Simulation summary

Formula & Space group & Functional & Remark & Ratio of bulk modulus to shear modulus & P-wave velocity VP [km/s] & Transverse wave speed cT [km/s] & Debye sound velocity vD [km/s] & θ_Debye [K] & κ_min [W/m-K] \\
\hline
talc-1A (Mg₃Si₄O₁₀(OH)₂) & - & r2SCAN+rVV10 & - & 1.67 & 6.07 & 3.50 & 3.89 & 527 & 1.5 \\
Sr₄MgIn & P4/mmm, no. 123 & DFT (r2SCAN) & metallic, and in good metals electrons carry most of the heat & 1.46 & 3.31 & 1.98 & 2.19 & 188 & 0.33 \\
Y2Ni3PdGa4 & P-4m2 & DFT (r2SCAN) & metallic, and in good metals electrons carry most of the heat & 3.21 & 4.81 & 2.26 & 2.54 & 297 & 0.80 \\
SrY2Ni4Ga2 & C2/m & DFT (r2SCAN) & metallic, and in good metals electrons carry most of the heat & 2.59 & 4.60 & 2.33 & 2.61 & 293 & 0.73 \\
Na3Sc(BO3)2 & P21/c & DFT (r2SCAN) & - & 2.17 & 6.69 & 3.58 & 4.00 & 535 & 1.6 \\
ZrTe2 & P63mc & r2SCAN+rVV10 & metallic, and in good metals electrons carry most of the heat & 1.67 & 2.77 & 1.60 & 1.78 & 167 & 0.33 \\
V2Fe3 & I4/mmm & DFT (r2SCAN) & metallic, and in good metals electrons carry most of the heat & 1.52 & 6.20 & 3.67 & 4.06 & 522 & 1.4 \\
LaScS₃ & Pnma, no. 62 & DFT (r2SCAN) & - & 2.07 & 5.66 & 3.06 & 3.42 & 359 & 0.81 \\